SiH3SiH2 on the Ir(111) surface at a hexafluoroacetylacetonate precoverage of 1.9 nm⁻², 1.61 nm² cell, hfac: hexafluoroacetylacetonate
functional: RPBE//rev-vdW-DF2
remark: the same calculation in rev-vdW-DF2 missed its lab check on clean surfaces; an adsorbed state may be short-lived; only a state on top of the layer, and a chemisorbed one may have been missed
E_f (vs. SiH4(g), H2(g)): 1.70 eV

V_O near the a-La2O3/a-SiO2 interface, 1.8 Å into a-La2O3 from interface 1, 4 La neighbors (E_F = E_VBM of a-La2O3, μ set by O2 molecules)
functional: r²SCAN
remark: one site in one model; the defect moves or rebonds away from this site; not converged with the cell's size; a lower structure may be missing; not checked against measurements
ΔH_f (q = +2): -0.65 eV

interstitial H in the HfSiO4/Si(001) interface region, 0.2 Å into the amorphous HfSiO4 from interface 2, the lower (001) face of Si against HfSiO4, bonded to 2 Si at charge +1, bonded to 1 Si at charge -1, Fermi level at the VBM of Si, against H2 molecules
functional: HISS
remark: one site in one model; not checked against measurements
ΔH_f (q = +1): -0.07 eV
ΔH_f (q = 0): 0.53 eV
ΔH_f (q = -1): 1.59 eV

interstitial O near the interface of SiO2 on Si(110), 3.2 Å into the amorphous SiO2 from interface 1, bonded to 2 Si at charge 0, bonded to 1 H + 1 Si at charge -2, Fermi level at the VBM of Si, against O2 molecules
functional: HSE
remark: one site in one model; its rebonding leaves an atom further out short of a bond; the defect moves or rebonds away from this site; not converged with the cell's size; not checked against measurements
ΔH_f (q = -2): 0.91 eV

atomic H adsorbed on Ni-terminated δ-Ni2Si(100) (axes b < a < c) precovered with 3.8 SiCl per nm², 1.05 nm² cell
functional: rev-vdW-DF2
remark: this method missed its lab check on clean surfaces
formation energy referenced to gas-phase H2: -0.33 eV
adsorption energy penalty vs. the clean surface (positive = weaker binding): -0.06 eV

Hf(CH3O)(MeCp)2 adsorbed on Hf/N-terminated HfN(100)
functional: RPBE//rev-vdW-DF2
remark: the same calculation in rev-vdW-DF2 missed its lab check
energy of formation from Hf(s), CH4(g), H2O(g) and H2(g): 13.49 eV

Si-terminated IrSi(011) (axes b < a < c) with 19.1 Ir per nm² preadsorbed plus adsorbed atomic H, surface cell area 1.57 nm²
functional: RPBE//rev-vdW-DF2
remark: the same calculation in rev-vdW-DF2 missed its lab check on clean surfaces
formation energy referenced to gas-phase H2: -0.60 eV
adsorption energy penalty vs. the clean surface (positive = weaker binding): -0.37 eV

O_i near the interfaces of the Hf0.5Zr0.5O2/SiO2/Si(001) stack, 6.5 Å into the Si from interface 1, the upper (001) face of Si against SiO2, bonded to 2 Si at charge 0, Fermi level at the VBM of Si, against O2 molecules
functional: r²SCAN
remark: one site in one model; not converged with the cell's size; not checked against measurements
ΔH_f (q = 0): -2.93 eV

interstitial C near the interface of SiO2 on the polar faces of 4H-SiC (model 3), 3.6 Å into the 4H-SiC from interface 2, the C face, (000-1), of 4H-SiC against SiO2, bonded to 1 C + 3 Si at charge +2, bonded to 1 C + 3 Si at charge -2, Fermi level at the VBM of 4H-SiC, against graphite
functional: r²SCAN
remark: one site in one model; not checked against measurements
ΔH_f (q = +2): 4.15 eV
ΔH_f (q = +1): 4.62 eV
ΔH_f (q = 0): 5.83 eV

H interstitial in the interfacial region of amorphous SiO2 on the (010) surface of β-Ga2O3, 1.6 Å into the amorphous SiO2 from interface 2, bonded to 1 O at charge +1, bonded to 1 Ga at charge -1, Fermi level at the VBM of β-Ga2O3, against H2 molecules
functional: HISS
remark: one site in one model; the H stays a proton, with its electrons on the stack's own atoms; not checked against measurements
ΔH_f (q = 0): 0.69 eV

O at an interstitial site in amorphous In-Ga-Zn oxide (In:Ga:Zn = 1:3:6 at. ratio), at a site where it rests at charge 0 as a peroxide ion, with O bonded to Ga at 1.92 Å, Zn at 2.02 Å, and O bonded to Zn at 2.05 Å, Zn at 2.06 Å, In at 2.65 Å, Fermi level at the conduction band minimum, against ½O2
functional: r²SCAN
remark: a learned potential made the glass; not checked against measurements, and a related check on crystals missed; a single hole may be bound too weakly; one site in one model
charged-state formation energy (q = -1): -0.01 eV

HCO adsorbed on Mo(110) precovered with 1.8 CH2CHCHCH2 per nm², 1.12 nm² cell
functional: r2SCAN+rVV10//rev-vdW-DF2
remark: the same calculation in rev-vdW-DF2 missed its lab check on clean surfaces; the layer has a lower arrangement that the search missed
E_f [CH4(g)/H2O(g)/H2(g) reference]: 0.19 eV
adsorption energy penalty vs. the clean surface (positive = weaker binding): -0.05 eV